crystal; symmetry; system; functional; remark; result; measured
orthorhombic FeMo₂; Fmmm, orthorhombic; (001)-oriented surface, 19.3 Å film; DFT (PBE); -; "density of states within about 0.2 eV of the Fermi level 0.835 states/eV per atom; spin polarisation near the Fermi level 3.70 %; largest spin moment on one atom 2.366 μB"; -
tetragonal ordered InTe₀.₅Se₀.₅; P4/mmm, tetragonal; -; DFT (PBEsol); -; volume 27 Å³/atom; -
orthorhombic TaTiSi₄; F222, orthorhombic; Mo_Ti defect, 1 in 6; r2SCAN+D3(BJ)-ATM; doubtful: it includes the strain energy of another functional's geometry; substitution energy 0.8 eV; -
monoclinic ordered W₀.₂₅Mo₀.₇₅Te₀.₂₅SSe₀.₇₅; Pm, monoclinic; -; rev-vdW-DF2; doubtful; mean electron effective mass 0.67 m_e; -
hexagonal ordered Ge₀.₇₅Si₀.₂₅; P6₃mc, hexagonal; (101̄0)-oriented surface, 3.5 Å film, hydrogen-capped; r2SCAN+rVV10; -; calculated smallest direct gap 1.908 eV; -
tetragonal AlCo₃Fe₂; P4/mmm, tetragonal; (110)-oriented surface, 8.1 Å film; EAM (force field); -; surface energy 1.7 J/m2; -
cubic Co₆FePt; Fm3̄m, cubic; -; EAM (force field); -; bulk modulus 177 GPa; -
CdI2-type platinum diselenide; -; sheet, 1 layer; DFT-LDA; -; electron affinity 4.7 eV; -
monoclinic SnMg₂Br₆; C2/m, monoclinic; -; PBE+D3(BJ); -; volume 29 Å³/atom; -
C54 titanium disilicide; -; (010)-oriented surface, 10.2 Å film; BLYP; -; density of states within about 0.2 eV of the Fermi level 0.570 states/eV per atom; -
rutile tin dioxide; P4₂/mnm, tetragonal; (100)-oriented surface, 12.1 Å film; HSE06@PBE; -; electron affinity 6.3 eV; SnO2 (P42/mnm): electron affinity 4.8 eV
MgZn2O3; Cm; Ga substituting for Zn (site 3 of 4), 8.33% Ga; DFT (PBEsol); -; "lattice constant a 11.81 Å; lattice constant b 3.263 Å; lattice constant c 7.668 Å; mean distance from the doped site to its 4 nearest neighbours 1.886 Å; change in volume per atom 0.718 %"; -
wurtzite aluminum phosphide; -; (112̄0)-oriented surface, 7.7 Å film; HSE06@PBE; -; calculated smallest direct gap 2.627 eV; bulk AlP (cubic, F-43m): smallest direct gap 3.6 eV (4.2 K, at Γ point)
cubic BiNa₃Se₄; I4̄3m, cubic; Sb_Bi defect, 1 in 4; SCAN; -; "calculated widest gap near the Fermi level 1.246 eV; calculated gap between filled and empty levels 0.463 eV"; -
orthorhombic CdCaF₄; Pmmn, orthorhombic; Sb_Ca defect, 1 in 4; WC; -; "calculated widest gap near the Fermi level 2.869 eV; calculated gap between filled and empty levels 0.000 eV"; -
tetragonal CuNi; P4/nmm, tetragonal; -; MEAM (force field); -; volume 11 Å³/atom; -
In3P2As; P3m1; neutral In-on-P antisite (site 2 of 2), 24-atom cell, from the pure elements; r2SCAN meta-GGA; doubtful; formation energy 2.4 eV; -
MnBi2S4; R-3m; sheet, 2 layers; DFT-LDA; -; electron affinity 5.0 eV; -
zinc blende magnesium selenide; -; Al_Mg defect, 12.5% Al; DFT (PBEsol); -; "lattice constant a 5.939 Å; mean distance from the doped site to its 4 nearest neighbours 2.499 Å; change in volume per atom 0.139 %"; -
SiSn; F-43m; (110) surface, 6.4 Å film, hydrogen-capped; GLLB-SC; -; calculated band gap 2.3 eV; -
rhombohedral ordered Ge₁.₅Si₁.₅N₄; R3̄m, rhombohedral; neutral Vac_N defect (next to 2 Ge and 2 Si), 28-atom cell; DFT (PBEsol); -; "mean outward shift of the defect site's first shell of neighbours -0.021 Å; largest shift of a host atom 0.182 Å"; -
cubic ordered Zn₀.₇₅Hg₀.₂₅Te; P4̄3m, cubic; -; MACE-MPA-0 (machine-learned potential); -; "shear modulus (Hill average) 17.67 GPa; Young's modulus (Hill average) 46.42 GPa; energy of mixing from HgTe and ZnTe in the F-43m structure 13.73 meV/atom; Poisson's ratio (Hill average) 0.314; longitudinal speed of sound in a polycrystal 3.301 km/s; transverse speed of sound in a polycrystal 1.720 km/s"; -
cubic SnPd₂Li; Fm3̄m, cubic; (110)-oriented surface, 6.6 Å film; DFT (PBEsol); -; density of states within about 0.2 eV of the Fermi level 0.439 states/eV per atom; -
monoclinic WTiBi₂O₈; C2, monoclinic; -; vdW-DF; -; "calculated widest gap near the Fermi level 2.120 eV; calculated gap between filled and empty levels 2.120 eV"; -